Calculated properties

Compound, Symmetry, Case, Theory, Volume [Å³/atom]
AgCr4NiSe8, F-43m, -, PET-OMat-S (machine-learned potential), 21
In2Ga2AsP2Sb, No. 3, "biaxial ε_∥ = +1%, (100) plane", DFT (LDA), 25